Simulation summary

tungsten disilicide (WSi2) in I4/mmm, tetragonal, Ga at the Si position, Δμi ≤ 0 and vacancy E_f ≥ 0 as the only bounds on the rich limits, no limits from other compounds | optB86b-vdW on r²SCAN geometries (remark: not checked against measurements; may not be converged with the cell's size) | solution energy (W-rich, Ga from bulk Ga) -0.05 eV | solution energy (Si-rich, Ga from bulk Ga) 0.41 eV